Calculated properties

We ran DFT (r2SCAN) on cubic WSi in P213, cubic and found that its mean density of states in a window of roughly ±0.2 eV centred on E_F is 0.537 states/eV per atom, its G_VRH is 148.0 GPa, its E_VRH is 370.6 GPa, its second-order elastic constant C11 is 450.0 GPa, its second-order elastic constant C12 is 148.8 GPa and its second-order elastic constant C44 is 146.2 GPa. We ran hybrid DFT (HSE06) on cubic Zn4OTe3 in P-43m, cubic (+3% biaxial (001) strain at constant perpendicular cell length) (remark: doubtful) and found that its calculated minimum direct band gap is 0.415 eV. When monoclinic Y5Ta2O12 in C2/m, monoclinic is calculated with DFT (PBEsol), the formation enthalpy is -3.42 eV atom⁻¹. When orthorhombic CsRbO2 in Imm2, orthorhombic is calculated with DFT (LDA), the CBM effective mass is 0.57 m_e. We ran hybrid DFT (HSE06) on trigonal RbLiSnCl6 in P312, trigonal and found that its calculated energy gap is 4.42 eV. When Ni2In-type MnCoGe (+1.5% [11-20] uniaxial strain) is calculated with SevenNet-0 (machine-learned potential), the V/N is 12.4 Å³/atom. When MnCu2Ga in Fm-3m is calculated with rSCAN, the net magnetic moment μ is 0.98 μ_B/atom. We ran PET-MAD-S 1.6 (machine-learned potential) on tetragonal Mg2LiGaS4 in I-42m, tetragonal and found that its formation enthalpy is -1.44 eV atom⁻¹. When monoclinic CuZnGaSe3 in Cm, monoclinic is calculated with hybrid DFT (HSE06), the formation enthalpy is -0.70 eV atom⁻¹. When monoclinic InGa3As3N in Pm, monoclinic (+3.6% [001] uniaxial strain) is calculated with r2SCAN+D3(BJ)-ATM, the V/N is 20.9 Å³/atom. When rhombohedral NaGdSe2 in R-3m, rhombohedral (-2.4% biaxial (0001) strain at constant perpendicular cell length) is calculated with hybrid DFT (HSE06), the calculated energy gap is 2.14 eV. When monoclinic Li2LaBiTe4 in P2/m, monoclinic is calculated with DFT (PBEsol), the formation enthalpy is -0.92 eV atom⁻¹. When MgLaCu2 in P63/mmc is calculated with hybrid DFT (HSE06), the calculated energy gap is 0.00 eV. When monoclinic HgSbP in Cm, monoclinic (-1.6% [010] uniaxial strain) is calculated with HSE12s, the calculated energy gap is 0.00 eV. We ran HSE12s on orthorhombic Hf6Te3Se in Amm2, orthorhombic and found that its mean density of states in a window of roughly ±0.4 eV centred on E_F is 0.351 states/eV per atom. When monoclinic Sr2MnZnO2Se2 in Cm, monoclinic (fixed Sr2MnZnO2S2 cell) is calculated with DFT (r2SCAN), the calculated energy gap is 2.19 eV.